Calculated properties

Task: estimate the PBEsol result for HfZrSi2C4 in P3m1 (+1.5% biaxial strain in the (0001) plane).
Answer: E_onset (α = 10 μm⁻¹) 1.017 eV, optical reflectivity at a wavelength of 589 nm 31.48 %, real refractive index (589 nm) 3.399, absorption index k at 589 nm 0.701, real refractive index (193 nm) 2.210 and absorption index k at 193 nm 2.442